Computed values

1. Mg2Nb2O7(1 1 0) slab (C2/m), 15.5 Å slab: DFT-PBEsol ionization energy 7.22 eV
2. HNiOCl(0 1 0) slab (R3m), 8.1 Å slab: HISS electron affinity 3.11 eV
3. PtAu15 (P-6m2), Vac_{Au}^0 (site 5 of 5), 32-atom supercell: DFT-PBEsol density of states within about 0.4 eV of the Fermi level 0.338 states/eV per atom
4. LiO2 (Pa-3), (001) surface, 12.0 Å film: DFT-r2SCAN density of states within about 0.2 eV of the Fermi level 0.360 states/eV per atom
5. Ba5Ta4O15 (P-3m1), Y_{Ba} (site 1 of 3), 1 in every 5 substituted: DFT-HSE06 calculated gap between filled and empty levels 0.000 eV
6. Mg2ScZn (P4mm), Mg_{Zn}^0, 32 atoms per supercell, pure elements as reference: DFT (LDA) (remark: doubtful: it includes the strain energy of another functional's geometry) formation energy 0.54 eV
7. Sn2SiGeO8 (C2): DFT-PBEsol mean distance from Si to its 4 nearest neighbours 1.639 Å, mean distance from Ge to its 4 nearest neighbours 1.762 Å
8. In3Ga5Se6S2 (P3m1), neutral In vacancy (site 1 of 3), 48-atom cell, from the pure elements: rVV10 formation energy 1.95 eV
9. Mg4La2PdAu (Amm2), Ni_{Au}, 1 in every 4 substituted: OFR2 (remark: doubtful: it includes the strain energy of another functional's geometry) substitution energy 1.12 eV
10. Li4Sr3Ge2N6 (C2/m), P_{N} (5-fold site), 1 in every 18 substituted: r²SCAN+D3(BJ)-ATM calculated widest gap near the Fermi level 2.559 eV, calculated gap between filled and empty levels 2.559 eV
11. InGaS2 (C2/m): BEEF-vdW bulk modulus 23 GPa
12. tantalum diselenide (P-6m2), Cd_{Ta} (site 3 of 3), 1 in every 12 substituted: r²SCAN+D3(BJ)-ATM density of states within about 0.4 eV of the Fermi level 0.576 states/eV per atom
13. AuAl (P4/nmm), (001) surface, 10.5 Å film: DFT-r2SCAN surface energy 0.92 J/m²
14. SrBiCuS3 (Cmcm): DFT-PBEsol median energy of the optical transitions 4.137 eV
15. HfNb7Al2C6 (P3m1): rSCAN density of states within about 0.4 eV of the Fermi level 0.241 states/eV per atom
16. ScTiNi4Ga2 (P-6m2), Vac_{Ni}^0 (next to 3 Ga, 4 Ni, 3 Sc and 1 Ti), 32 atoms per supercell, pure elements as reference: DFT-r2SCAN formation energy 1.25 eV